DFT results

When C-type La2O3 is calculated with HSE06, the a-axis lattice thermal conductivity at room temperature (BTE, HSE06) is 6.37 W/m-K, the lattice thermal conductivity κb at room temperature from HSE06 BTE calculations is 6.37 W/m-K, the lattice thermal conductivity along the c axis at room temperature (BTE, HSE06) is 6.37 W/m-K, the thermal-conductivity-weighted median phonon mean free path at room temperature from HSE06 BTE calculations is 98.1 nm, the average lattice thermal conductivity without isotope scattering at room temperature from the Boltzmann transport equation using HSE06 is 6.38 W/m-K and the relative contribution of four-phonon processes to the scattering of heat-carrying modes at room temperature, from the Boltzmann transport equation with HSE06 is 2.7 %.
We ran r2SCAN on CdCa2N2 (I4/mmm) and found that its E_f is -0.7 eV/atom.
When CaSrP2 (P-62m) is calculated with r2SCAN, the volumetric mass density is 2.98 g/cc, the ΔE vs. competing phases is 48 meV per atom and the cohesive energy is 3.89 eV/atom.
When TaBiCaO5 (Pbca) is calculated with r²SCANh (remark: without LO-TO splitting), the top zone-centre optical mode is 826 cm⁻¹.
When ZrGd2O5 (P21/c) is calculated with r2SCAN, the lowest optic-mode frequency ω_opt,min is 70 cm⁻¹.
As measured, Bi2Te4O11 (chekhovichite, P21) has a refractive index of 2.45 (at 589 nm, least principal value). When Bi2Te4O11 (C2/c) is calculated with r²SCANh, of the electrons alone, at long wavelengths, the RI is 2.189 and the optical birefringence is 0.272.
We ran r2SCAN on SnLaO (P4/nmm) and found that its width of the spectral range with hyperbolic behavior is 0.54 eV, its chroma is 8, its perceptual lightness L* is 73, its a* (+ red, − green) is 2, its b* (yellowness/blueness) is -8 and its minimum plasma energy over polarizations is 1.21 eV.
We ran r2SCAN on GaAgGeO4 (R3c) and found that its atomic volume is 20 Å³ per atom.
We ran Meep, on r²SCAN+rVV10 on joséite-A (Bi4TeS2) and found that its extinction ratio of the wire-grid polariser at a wavelength of 193 nm is 7.4 dB and its WGP transmission T (λ = 193 nm) is 21 %.
We ran r²SCAN+rVV10 on Na3TiSe3 (C2/m) and found that its calculated bandgap energy is 0.8 eV.
When TaTi2Sb2 (P4/mbm) is calculated with r2SCAN, the spin polarization of the current (negative for minority spin) is 0.00 %, the minimum plasma frequency over all directions is 2.39 eV, the ωp (maximum over directions) is 3.50 eV, the resistivity × mean free path (ρλ) is 18.1 10⁻¹⁶ Ω m², the ρλ along the best axis is 15.8 10⁻¹⁶ Ω m² and the ρλ figure of merit along the least favorable axis is 25.3 10⁻¹⁶ Ω m².
We ran PBEsol on the (1 0 3) face of Nb3Ti5 (P4/mmm) and found that its electron work function is 4.2 eV.